DFT results

r2SCAN run on Sc6AsSe3 (space group P2_1/m) finished: density of electronic states at εF = 0.52 per eV per atom
HSE06 run on Cr2PO4Br (space group P2_1/c) finished: maximum absolute local magnetic moment on Cr (atomic-sphere integration) = 3.14 μ_B